Calculated properties

## Ni₄AgSb (space group C2/m)
MACE-MPA-0 (machine-learned potential) results
modulus of rigidity (Hill average): 46.19 GPa
Young's modulus (Voigt–Reuss–Hill average): 125.3 GPa
Poisson's ratio (Voigt–Reuss–Hill average): 0.356
longitudinal sound velocity v_l (polycrystalline): 4.646 km s⁻¹
transverse elastic wave velocity in the polycrystal: 2.195 km s⁻¹
Debye temperature (elastic): 309.6 K

## B₅P₂AsSb₂ (space group R3m)
PET-MAD-S 1.6 (machine-learned potential) results
modulus of rigidity (Hill average): 109.6 GPa
Young's modulus (Voigt–Reuss–Hill average): 258.7 GPa
elastic constant C11: 289.3 GPa
elastic constant C12: 65.04 GPa
elastic constant C13: 43.19 GPa
elastic constant C33: 332.4 GPa

## Nb₃C₂As (space group P6₃/mmc)
PET-OMat-S (machine-learned potential) results
modulus of rigidity (Hill average): 118.5 GPa
Young's modulus (Voigt–Reuss–Hill average): 301.2 GPa
elastic constant C11: 346.9 GPa
elastic constant C12: 121.1 GPa
elastic constant C13: 174.4 GPa
elastic constant C33: 349.3 GPa

## Li₆AsO₅I (space group F-43m)
vdW-DF2 results
modulus of rigidity (Hill average): 34.01 GPa
Young's modulus (Voigt–Reuss–Hill average): 84.16 GPa
elastic constant C11: 94.16 GPa
elastic constant C12: 32.96 GPa
elastic constant C44: 36.50 GPa

## ZrAg5 (space group P-62m)
PET-OMAD-S (machine-learned potential) results
modulus of rigidity (Hill average): 42.64 GPa
Young's modulus (Voigt–Reuss–Hill average): 114.3 GPa
elastic constant C11: 194.2 GPa
elastic constant C12: 97.62 GPa
elastic constant C13: 73.97 GPa
elastic constant C33: 198.2 GPa

## Ba₄CaS₅ (space group I4/mmm)
PET-OMat-S+D3(BJ) (machine-learned potential) results
modulus of rigidity (Hill average): 26.36 GPa
Young's modulus (Voigt–Reuss–Hill average): 66.37 GPa
elastic constant C11: 78.88 GPa
elastic constant C12: 42.57 GPa
elastic constant C13: 15.88 GPa
elastic constant C33: 106.1 GPa

## Ca₂Cu₂PAs (space group P-6m2)
MACE-MPA-0 (machine-learned potential) results
modulus of rigidity (Hill average): 41.70 GPa
Young's modulus (Voigt–Reuss–Hill average): 104.1 GPa
elastic constant C11: 152.5 GPa
elastic constant C12: 49.43 GPa
elastic constant C13: 38.80 GPa
elastic constant C33: 86.53 GPa

## TaRuGe (space group P-6m2)
PET-MAD-S 1.6 (machine-learned potential) results
modulus of rigidity (Hill average): 50.07 GPa
Young's modulus (Voigt–Reuss–Hill average): 138.4 GPa
elastic constant C11: 332.0 GPa
elastic constant C12: 248.9 GPa
elastic constant C13: 75.55 GPa
elastic constant C33: 330.4 GPa

## Hf4Nb4InGa (space group Cmmm)
PET-OMat-S (machine-learned potential) results
modulus of rigidity (Hill average): 45.26 GPa
Young's modulus (Voigt–Reuss–Hill average): 120.8 GPa
Poisson's ratio (Voigt–Reuss–Hill average): 0.335
longitudinal sound velocity v_l (polycrystalline): 4.145 km s⁻¹
transverse elastic wave velocity in the polycrystal: 2.065 km s⁻¹
Debye temperature (elastic): 254.7 K

## Sn2PdTeS4Se (space group P1)
rVV10 results
modulus of rigidity (Hill average): 18.95 GPa
Young's modulus (Voigt–Reuss–Hill average): 48.54 GPa
Poisson's ratio (Voigt–Reuss–Hill average): 0.281

## CsNaCdSnS₄ (space group I-4)
PET-OMAD-S (machine-learned potential) results
modulus of rigidity (Hill average): 10.94 GPa
Young's modulus (Voigt–Reuss–Hill average): 28.87 GPa
elastic constant C11: 55.61 GPa
elastic constant C12: 27.99 GPa
elastic constant C13: 18.54 GPa
elastic constant C33: 25.20 GPa

## NbZn2Ga (space group P4/mmm)
PET-OMat-S (machine-learned potential) results
modulus of rigidity (Hill average): 74.01 GPa
Young's modulus (Voigt–Reuss–Hill average): 184.4 GPa
elastic constant C11: 214.5 GPa
elastic constant C12: 81.77 GPa
elastic constant C13: 75.21 GPa
elastic constant C33: 196.0 GPa